{"formula": "ScPt6In", "sg": "P4/mmm, #123", "case": "Cd substituting for In, site fraction 1/4", "xc": "AM05", "remark": "doubtful: it includes the strain energy of another functional's geometry", "ΔE_sub [eV]": 0.72}
{"formula": "B2 CoFe", "sg": "Pm-3m, #221", "case": "vanadium substituting for Co, site fraction 1/16", "xc": "optPBE-vdW", "remark": "doubtful: it includes the strain energy of another functional's geometry", "ΔE_sub [eV]": 0.05}
{"formula": "Sc5Pt4Sn", "sg": "P4/mmm", "case": "Hf substituting for Sc (site 3 of 3), 1 in 20", "xc": "optB88-vdW", "remark": "doubtful: it includes the strain energy of another functional's geometry", "ΔE_sub [eV]": 0.75}
{"formula": "Nb5Te4", "sg": "I4/m, #87", "case": "P substituting for Te, site fraction 1/12", "xc": "r2SCAN+SOC", "remark": "doubtful: it includes the strain energy of another functional's geometry", "ΔE_sub [eV]": -0.98}
{"formula": "Mg2Cd3Zn3S8", "sg": "Pm, #6", "case": "Cu substituting for Mg (site 2 of 2), site fraction 1/4", "xc": "r2SCAN+D3(BJ)-ATM", "remark": "doubtful: it includes the strain energy of another functional's geometry", "ΔE_sub [eV]": 3.48}
{"formula": "ordered PbSe0.4Te0.6", "sg": "C2/m, #12", "case": "Li substituting for Pb (next to 6 Se), site fraction 1/15", "xc": "DFT-PBEsol", "ΔE_sub [eV]": -0.34}
{"formula": "TiNbMo6", "sg": "P4/mmm, #123", "case": "W substituting for Mo (site 2 of 3), site fraction 1/24", "xc": "GAM", "ΔE_sub [eV]": -0.04}
{"formula": "Ba5V5O14", "sg": "P-3m1, #164", "case": "F substituting for O (2-fold site), site fraction 1/14", "xc": "OFR2", "remark": "doubtful: it includes the strain energy of another functional's geometry", "ΔE_sub [eV]": 0.71}
{"formula": "Sc4InAlN6", "sg": "P2/m, #10", "case": "Ga substituting for Al, site fraction 1/4", "xc": "r2SCAN+rVV10+SOC", "remark": "doubtful: it includes the strain energy of another functional's geometry", "ΔE_sub [eV]": 2.06}
{"formula": "La5Rh2Au", "sg": "Fmmm, #69", "case": "Ru substituting for Rh, site fraction 1/8", "xc": "DFT-HSE06", "ΔE_sub [eV]": 0.95}
{"formula": "AsP3", "sg": "R3", "case": "Sb substituting for As, 1 in 18", "xc": "DFT-PBEsol", "ΔE_sub [eV]": 0.19}
{"formula": "HfCoIn5", "sg": "P4/mmm, #123", "case": "Al substituting for In (12-fold site), site fraction 1/20", "xc": "rMS-RPBEl", "remark": "doubtful: it includes the strain energy of another functional's geometry", "ΔE_sub [eV]": -0.13}
{"formula": "Au12Ge", "sg": "Im-3, #204", "case": "Pd substituting for Au, site fraction 1/24", "xc": "DFT-r2SCAN", "ΔE_sub [eV]": -0.47}
{"formula": "Ti4Ni7Ge6", "sg": "Im-3m, #229", "case": "Mn substituting for Ni (6-fold site), site fraction 1/14", "xc": "DFT-r2SCAN", "ΔE_sub [eV]": 0.26}
{"formula": "In2Bi2Te5", "sg": "P-3m1", "case": "Pb substituting for In, 1 in 8", "xc": "MACE-MPA-0 (machine-learned potential)", "remark": "doubtful: it includes the strain energy of another functional's geometry", "ΔE_sub [eV]": -0.12}
{"formula": "ordered CdS0.6Te0.4", "sg": "R3m, #160", "case": "Cl substituting for S (site 2 of 3), site fraction 1/12", "xc": "DFT-r2SCAN", "remark": "doubtful", "ΔE_sub [eV]": 0.45}
{"formula": "TiS", "sg": "P-6m2", "case": "W substituting for Ti, 1 in 18", "xc": "optB88-vdW", "remark": "doubtful: it includes the strain energy of another functional's geometry", "ΔE_sub [eV]": 2.89}
{"formula": "CdZn7Te8", "sg": "Cm", "case": "Cu substituting for Zn (site 6 of 7), 1 in 21", "xc": "DFT-HSE06", "remark": "doubtful: it includes the strain energy of another functional's geometry", "ΔE_sub [eV]": 1.50}
{"formula": "Ga5AlAs5Sb", "sg": "Pm", "case": "Zn substituting for Al, 1 in 4", "xc": "DFT-HSE06", "ΔE_sub [eV]": 1.03}
{"formula": "Ti2MoC2Si", "sg": "P63mc, #186", "case": "Al substituting for Ti (3-fold site), site fraction 1/16", "xc": "DFT-PBEsol", "ΔE_sub [eV]": 2.31}
{"formula": "Pd5InGe", "sg": "P4/mmm, #123", "case": "Ag substituting for Pd (12-fold site), site fraction 1/20", "xc": "optPBE-vdW", "remark": "doubtful: it includes the strain energy of another functional's geometry", "ΔE_sub [eV]": 0.28}
{"formula": "BaSr3Sb2O", "sg": "I4mm, #107", "case": "Cl substituting for O, site fraction 1/5", "xc": "DFT-PBEsol", "ΔE_sub [eV]": 2.66}
{"formula": "Sb2Se2Te", "sg": "R-3m", "case": "Al substituting for Sb, 1 in 26", "xc": "r2SCAN+D3(BJ)", "ΔE_sub [eV]": -1.15}
{"formula": "Ba2MgAs2", "sg": "Cmc21", "case": "Sr substituting for Ba (7-fold site), 1 in 12", "xc": "DFT-HSE06", "ΔE_sub [eV]": -0.02}
{"formula": "D019 MoCo3", "sg": "P63/mmc, #194", "case": "Hf substituting for Mo, site fraction 1/6", "xc": "DFT-PBEsol", "ΔE_sub [eV]": -0.65}
{"formula": "GaB4P5", "sg": "Imm2, #44", "case": "Ge substituting for B (site 1 of 2), site fraction 1/12", "xc": "rMS-RPBEl", "remark": "doubtful: it includes the strain energy of another functional's geometry", "ΔE_sub [eV]": 2.17}
{"formula": "Tl2ReCl6", "sg": "Fm-3m, #225", "case": "Cd substituting for Tl, site fraction 1/8", "xc": "r2SCAN+rVV10", "remark": "not the ground state; doubtful: the cell's symmetry or starting geometry may have kept it from a lower structure", "ΔE_sub [eV]": 1.78}
{"formula": "full-Heusler MnFe2Si", "case": "Cr substituting for Si, site fraction 1/8", "xc": "r2SCAN+rVV10", "remark": "doubtful: it includes the strain energy of another functional's geometry", "ΔE_sub [eV]": 2.90}
{"formula": "6H-barium ruthenate", "sg": "P63/mmc, #194", "case": "Lu substituting for Ba (site 2 of 2), site fraction 1/6", "xc": "MACE-MPA-0 (machine-learned potential)", "ΔE_sub [eV]": -0.94}
{"formula": "Sn3Se4", "case": "Bi substituting for Sn (site 1 of 2) in a sheet, site fraction 1/12", "xc": "DFT-HSE06", "remark": "doubtful: it includes the strain energy of another functional's geometry", "ΔE_sub [eV]": -0.08}
{"formula": "mercury selenide", "sg": "P42/mnm, #136", "case": "Cu substituting for Hg, site fraction 1/16", "xc": "r2SCAN+D4", "ΔE_sub [eV]": 0.60}
{"formula": "GeSi2", "sg": "Fmmm, #69", "case": "In substituting for Ge (next to 2 Ge and 2 Si), site fraction 1/12", "xc": "DFT-r2SCAN", "remark": "doubtful", "ΔE_sub [eV]": 0.86}